First-principles data

formula  case  theory  remark  result
Si-terminated PtSi(011) surface with one Si atom at 1.9 Å depth replaced by Sb  axes b < a < c  BEEF-vdW on rescaled rev-vdW-DF2 geometries  the same calculation in rev-vdW-DF2 missed its lab check on pure metals; run without spin, though it may be magnetic; metastable, as the impurity lies lower away from the site  substitutional impurity formation energy (μ_Sb set by gaseous SbH3 minus 3/2 H2, μ_Si by bulk solid Si) -0.05 eV; E_segr from a like site at 5.1 Å depth to this site (negative if exothermic) -0.19 eV
single Ni dopant replacing a host atom 5.4 Å under the Cu(100) surface  -  rev-vdW-DF2  this method missed its lab check on pure metals  substitutional formation energy referenced to ferromagnetic solid Ni and to solid Cu -0.03 eV
single W dopant replacing a host atom 4.3 Å under the Rh(111) surface  -  RPBE on rescaled rev-vdW-DF2 geometries  the same calculation in rev-vdW-DF2 missed its lab check on pure metals  E_f(W_Rh) with respect to solid W and Rh -1.07 eV
single Hf_Si defect 0.5 Å beneath the Si-terminated t-MoSi2(112) surface  -  RPBE on rescaled rev-vdW-DF2 geometries  the same calculation in rev-vdW-DF2 missed its lab check on pure metals  E_f(Hf_Si) with respect to solid Hf and Si 0.12 eV; E_segr from a like site at 4.4 Å depth to this site (negative if exothermic) -1.04 eV
single Ni_Si defect 0.5 Å beneath the Si-terminated t-WSi2(112) surface  -  RPBE on rescaled rev-vdW-DF2 geometries  the same calculation in rev-vdW-DF2 missed its lab check on pure metals  substitutional formation energy referenced to ferromagnetic solid Ni and to solid Si -0.11 eV; E_segr from a like site at 4.4 Å depth to this site (negative if exothermic) -1.51 eV
Zn in place of one Al atom 4.4 Å below the Al/Ir-terminated IrAl(110) surface  -  RPBE on rescaled rev-vdW-DF2 geometries  the same calculation in rev-vdW-DF2 missed its lab check on pure metals  E_f(Zn_Al) with respect to solid Zn and Al 1.36 eV
single O-for-Ni substitution (site depth 3.8 Å) in Ni-terminated δ-Ni2Si(100)  axes b < a < c, O relaxes off the site  r²SCAN+rVV10 on rescaled rev-vdW-DF2 geometries  the same calculation in rev-vdW-DF2 missed its lab check on pure metals; the clean slab may be magnetic  substitution energy with O referenced to gas-phase H2O minus H2 and Ni to ferromagnetic bulk Ni 2.54 eV
bromine incorporated at one Al lattice site 2.3 Å beneath the Al-terminated (001) surface of CuAl2 (θ)  Br relaxes off the site  RPBE on rescaled rev-vdW-DF2 geometries  the same calculation in rev-vdW-DF2 missed its lab check on pure metals; metastable, as a structure with a displaced host atom lies over 1 eV lower  E_sub (Br from HBr(g) − ½H2(g), Al to Al(s)) 2.77 eV; E_segr from a like site at 4.7 Å depth to this site (negative if exothermic) 0.32 eV
substitutional Pt at the Co site 2.1 Å below the Al/Co-terminated CoAl(110) surface  -  r²SCAN+rVV10 on rescaled rev-vdW-DF2 geometries  the same calculation in rev-vdW-DF2 missed its lab check on pure metals; the slab may have a lower magnetic state  energy to replace one cobalt atom with platinum, using solid platinum and ferromagnetic solid cobalt as reservoirs -1.00 eV; E_segr from a like site at 4.1 Å depth to this site (negative if exothermic) -0.27 eV
P in place of one N atom 4.3 Å below the TiN(100) surface  -  r²SCAN+rVV10 on rescaled rev-vdW-DF2 geometries  the same calculation in rev-vdW-DF2 missed its lab check on pure metals  substitution energy (P taken from gaseous PH3 minus 3/2 H2, N returned to gaseous NH3 minus 3/2 H2) 3.65 eV
Zn in place of one Ni atom 0.5 Å below the Ni/Si-terminated NiSi(111) surface  axes b < a < c  BEEF-vdW on rescaled rev-vdW-DF2 geometries  the same calculation in rev-vdW-DF2 missed its lab check on pure metals  energy to replace one nickel atom with zinc, using solid zinc and ferromagnetic solid nickel as reservoirs 0.64 eV; E_segr from a like site at 4.0 Å depth to this site (negative if exothermic) -1.37 eV
As in place of one Co atom 3.0 Å below the Co/Si-terminated CoSi(100) surface  -  r²SCAN+rVV10 on rescaled rev-vdW-DF2 geometries  the same calculation in rev-vdW-DF2 missed its lab check on pure metals; the slab may have a lower magnetic state; the clean slab may be magnetic; metastable, as a structure with a displaced host atom lies over 1 eV lower  As-for-Co substitutional energy with μ(As) = E(AsH3, gas) − (3/2)E(H2, gas) and μ(Co) = E(FM bulk Co) per atom 3.18 eV